First-principles data

first intermediate in the aqueous cleavage of the W-O bond of WO2(OH)-OWO2OH (a cluster model of WO3) by HF2⁻ with NH4⁺, 3 further explicit waters, etchant at 1 mol/L, its parts already together, a path on which the metal first binds the new group; at this point: with the bond whole and a new group other than water on the metal by ωB97M-V/SMD//B3LYP-D4 → Wiberg bond index (WBI) for the W-O bond to the departing group 0.63, IAO charge on the central W atom 2.08 e, leaving-oxygen IAO charge -0.83 e, WBI(W–F, new bond) 0.30